Simulation summary

According to r2SCAN+rVV10, t-Hf$_{0.5}$Zr$_{0.5}$O$_2$:Sm (P42/nmc) with 6.25% Sm on the cation sublattice and 1.56% charge-compensating V_O on the O sublattice (zero stress, one Hf$_{15}$Zr$_{15}$Sm$_2$O$_{63}$ special quasirandom structure (SQS)) (remark: the tetragonal cell is distorted, and is tetragonal only on average) has an effective coordination number around Sm of 7.8, an average bond length of Sm of 2.373 Å, an effective coordination number around Hf of 6.5, an average bond length of Hf of 2.126 Å, an effective coordination number around Zr of 6.8 and an average bond length of Zr of 2.158 Å.
At the r2SCAN+rVV10 level, polar orthorhombic (Pca21) Hf0.5Zr0.5O2 with Sm on 18.8% of the cation sites and compensating vacancies on 4.69% of the O sites (stress-free, one quasi-random Hf13Zr13Sm6O61 cell) (remark: the polar phase is strongly distorted; a more distorted form of the stress-free polar phase is lower) shows an effective coordination number around Sm of 6.7, an average bond length of Sm of 2.339 Å, an effective coordination number around Hf of 6.5, an average bond length of Hf of 2.124 Å, an effective coordination number around Zr of 6.3 and an average bond length of Zr of 2.136 Å.
At the r2SCAN+rVV10 level, Sm-doped m-HfO$_2$ (P21/c), 12.5 cat% Sm, with 3.12% compensating O vacancies (zero stress, one Hf$_{28}$Sm$_4$O$_{62}$ special quasirandom structure (SQS)) shows an effective coordination number around Sm of 6.7, an average bond length of Sm of 2.329 Å, an effective coordination number around Hf of 6.5, an average bond length of Hf of 2.122 Å, an effective coordination number around O of 3.3 and an average bond length of O of 2.136 Å.